pristine CoSi$_{2}$(111) terminated by a complete Si–Co–Si triple layer, reacted ZnMe2 (split into CH3Zn (on Co) and CH3 (on Si)), coverage 0.91 per nm² by r2SCAN on r2SCAN+rVV10 geometries (remark: other products may be lower) → Φ_(surface+adsorbate) 5.08 eV
melt-quenched amorphous InGaZnO$_{4}$ (quench rate 270 K/ps), O atom (bonded to 3 In and 1 Ga; 3.94 Å from the defect) at an O vacancy (charge 0; the missing O was bonded to 2 In and 2 Zn; nearest metals Zn at 1.7 Å, In at 1.9 Å, In at 2.1 Å, Zn at 2.6 Å and Zn at 3.2 Å) by LAK on r2SCAN geometries (remark: such values missed their lab check; a learned potential made the glass; the sign means little, as η is near 1) → ¹⁷O quadrupolar coupling constant C_Q 2.96 MHz
reaction MnI(CO)(g) → MnI(g) + CO(g) by CCSD(T)//ωB97X-D3(BJ) (remark: not checked against measurements; spin-contaminated) → BDE(0 K) 0.41 eV
δ-ZnCl$_{2}$ (100) slab, reaction Zn(CH3)* + Cl* + CH4(g) → Zn(CH3)2* + HCl(g) at a top Zn atom (originally bonded to 4 Cl), 1.82 nm² cell by rev-vdW-DF2//r2SCAN+rVV10 (remark: not checked against measurements; a state may be metastable) → ΔE$_{uptake}$ of the ligand 2.09 eV
hydroxylated monoclinic ZrO2(-111), with 4.5 bridging OH per nm², reaction Zr(NMe2)4 → Zr(NMe2)3* + NMe2* (Zr(NMe2)4 = tetrakis(dimethylamido)zirconium) at a full inhibitor layer of (dimethylamino)trimethylsilane (bound by SiMe3(NMe2) + H* → SiC3H9* + C2H7N; 3.0 per nm²), less one molecule per cell,, 1.33 nm² cell, gas at 10 Pa by transition-state theory on optB88-vdW//r2SCAN+rVV10 (remark: not checked against measurements; from a constrained structure, not a true saddle; other bonds change too; with estimated vibrations) → common logarithm of the forward reaction rate coefficient (per second, from the adsorbed state) at 250 °C 2.9
single W adatom on a pseudomorphic Nb bilayer on W(110) by RPBE (remark: not checked against measurements; the added element's arrangement is assumed) → E$_{d}$ (hopping, easiest direction) 0.360 eV
NiSi (Pnma), Cu on Si's site by optB86b-vdW on r2SCAN geometries (remark: not checked against measurements) → defect formation energy of dissolved Cu, chemical potentials fixed by bulk Cu and bulk Si 1.00 eV
surface reaction CH$_{3}$CO(a) → CH$_{3}$(a) + CO(a) over Ni-terminated Ni$_{2}$Si(100) (δ phase, axes b < a < c) by r2SCAN+rVV10//rev-vdW-DF2 (remark: the same calculation in rev-vdW-DF2 missed its lab check) → activation barrier relative to the adsorbed reactant 0.93 eV
V_O defect in amorphous In-Ga-Zn oxide, In/Ga/Zn = 1/1/2, 162-atom sample no. 8 by HSE06 (relaxed in HSE06) (remark: a learned potential made the glass; not checked against measurements; corrected for the glass's own relaxation) → long-range migration barrier from the lowest-energy site, charge state +2 1.17 eV
H interstitial in amorphous In-Ga-O (In:Ga = 2:1), charge -1, as a hydroxyl whose O is bonded to Ga at 2.05 Å, Ga at 2.25 Å, In at 2.27 Å, with the next O 2.17 Å from H by r2SCAN (remark: a learned potential made the glass; this method's wavenumbers just missed their lab check) → harmonic O-H stretching frequency 3618 cm⁻¹, d(O–H) 0.973 Å, Q$_{B}$(H) 0.60 e
Zr(OEt)4 adsorbed on α-cristobalite SiO2(101) with 4.9 single silanols per nm², coverage 0.61 per nm², intact by r2SCAN+rVV10 (remark: this method missed its lab check; counts from the monomer, though the vapour can be largely dimers) → binding energy to the surface (negative if bound) -1.54 eV
single Ru adatom on monolayer WS$_{2}$ by transition-state theory on r2SCAN+rVV10 (remark: this method missed its lab check on barriers) → adatom hop rate per path along the easy diffusion direction at 25 °C 0.00054 s⁻¹, adatom hop rate per path along the easy diffusion direction at 100 °C 1.2 s⁻¹, adatom hop rate per path along the easy diffusion direction at 250 °C 7700 s⁻¹, adatom hop rate per path along the easy diffusion direction at 400 °C 1e+06 s⁻¹